Simulation summary

compound & functional & ZPL energy [eV] \\
\hline
C_B(0,0) C_B(1,-1) C_B(1,0) C_N(0,-1) C_N(1,-1) C_N(1,1) defect in hBN under (+1, 0)% strain & ΔSCF with r2SCAN (spin-purified singlet) & 1.678 \\
charge-neutral OV centre in cubic (3C) SiC subjected to (+1, +1, −1)% strain & ΔSCF r2SCAN & 1.059 \\